DFT results

TiRu2 [Cmcm] by HSE06 (remark: doubtful: it includes the strain energy of another functional's geometry) -> formation enthalpy -0.3 eV atom⁻¹
MgZrFe4 [F-43m] by LDA -> formation enthalpy -0.2 eV atom⁻¹
Hf2NbN2 [R-3m] by GGA-PBEsol -> formation enthalpy -1.3 eV atom⁻¹
Ag4Sn [C2/m] by HSE06 (remark: doubtful: it includes the strain energy of another functional's geometry) -> formation enthalpy 0.0 eV atom⁻¹
NaNbSe3 [R-3] by SevenNet-0+D3(BJ) (machine-learned potential) -> formation enthalpy -0.8 eV atom⁻¹
AgCuCdSnS4 [I-4] by rev-vdW-DF2 (remark: doubtful: it includes the strain energy of another functional's geometry) -> formation enthalpy -0.4 eV atom⁻¹
YTiO [P4/nmm] by HSE06 -> formation enthalpy -1.9 eV atom⁻¹
MgHgSe2 [P3m1] by PET-MAD-S 1.6 (machine-learned potential) -> formation enthalpy -0.9 eV atom⁻¹
Hf4NbMoC6 [C2/m] by PET-OMat-S (machine-learned potential) -> formation enthalpy -0.8 eV atom⁻¹
Mg2CdZn2Te5 [I-4m2] by r2SCAN+rVV10 (remark: doubtful: it includes the strain energy of another functional's geometry) -> formation enthalpy -0.7 eV atom⁻¹
CsRbCdZnF6 [F-43m] by r²SCAN -> formation enthalpy -2.8 eV atom⁻¹
AlInGa2O6 [Cm] by SCAN (remark: doubtful: it includes the strain energy of another functional's geometry) -> formation enthalpy -2.2 eV atom⁻¹
KAlF2Cl2 [P4/mmm] by r2SCAN-L -> formation enthalpy -2.7 eV atom⁻¹
In5NP3As [Imm2] by MS2 (remark: doubtful: it includes the strain energy of another functional's geometry) -> formation enthalpy -0.1 eV atom⁻¹
PdPt7Ge2 [Cm] by optB88-vdW -> formation enthalpy -0.1 eV atom⁻¹
YAuSi [P63mc] by r²SCAN -> formation enthalpy -0.9 eV atom⁻¹